Calculated properties

formula	symmetry	theory	calculated lowest direct bandgap [eV]
monoclinic K2NaAs2	C2/c, no. 15	HSE06	0.31
Ba2Ni(PO4)2	P21/c	HSE06	5.60